{"formula": "single W adatom on the Mo(110) surface whose outermost layer is one-quarter Sn", "xc": "r²SCAN+rVV10", "remark": "the added element's arrangement is assumed", "minimum adatom–Mo distance in the ground-state adsorption geometry [Å]": 2.42, "vertical distance above the outermost atom of the clean surface, at the minimum-energy site [Å]": 1.24, "Bader charge at the lowest-energy site [e]": -0.14, "unsigned Hirshfeld spin moment of the adatom in its ground-state adsorption site [μ_B]": 0.00}